Calculated properties

* AlLa₂O₆Ru (No. 123): DFT-PBE DOS within ~0.2 eV of EF 0.362 states/eV per atom
* As₃Bi₂Ga₃In₂ (No. 160), using the In₂Ga₃As₃Sb₂ cell parameters: DFT (LDA) DOS within ~0.2 eV of EF 0.137 states/eV per atom
* MnP-type nickel monogermanide, under +4.5% shear between [100] and [010]: DFT-PBE DOS within ~0.2 eV of EF 0.330 states/eV per atom, E_strain 9.033 meV atom⁻¹, shear component of the stress tensor 4.665 GPa
* Sc2Ga2As3N (I4/mmm), on the lattice of Sc2In2As3N: PBEsol+SOC DOS within ~0.2 eV of EF 0.211 states/eV per atom
* rutile tungsten(IV) oxide (No. 136): WC (remark: doubtful) DOS within ~0.2 eV of EF 0.311 states/eV per atom
* Ag₆Br₃N (No. 225): DFT-PBEsol (remark: doubtful) DOS within ~0.2 eV of EF 0.042 states/eV per atom
* manganese monoarsenide (MnAs) (No. 225): DFT-r2SCAN DOS within ~0.2 eV of EF 0.294 states/eV per atom, average band velocity magnitude at EF 9.813 10⁵ m/s, spin polarization near the Fermi level 62.92 %, largest single-site spin moment (m_max) 4.027 μ_B [experiment: MnAs (NiAs type, P63/mmc): ordered moment = 3.5 μB (powder, for Mn, 130 K, magnetic form factor extrapolated to zero scattering vector, neutron diffraction)]
* CoCuP₂Y (No. 119), under uniaxial strain of -1.5% in the [001] direction: DFT (LDA) DOS within ~0.2 eV of EF 0.342 states/eV per atom, E_strain 1.880 meV atom⁻¹, applied uniaxial stress (σ > 0 for tension) -2.903 GPa
* Ag₂AuRu (No. 25): optB88-vdW DOS within ~0.2 eV of EF 0.774 states/eV per atom, average band velocity magnitude at EF 3.437 10⁵ m/s
* AlGaNiPd (No. 99): LAK DOS within ~0.2 eV of EF 0.345 states/eV per atom, average band velocity magnitude at EF 8.397 10⁵ m/s
* NaOsS₆Sr₂ (No. 225), external pressure of 6 GPa: PW91 DOS within ~0.2 eV of EF 0.771 states/eV per atom
* AlBi₂O₆Ru (No. 12), external pressure of 3 GPa: DFT-PBEsol (remark: doubtful) DOS within ~0.2 eV of EF 0.340 states/eV per atom, spin polarization near the Fermi level -18.06 %, largest single-site spin moment (m_max) 0.518 μ_B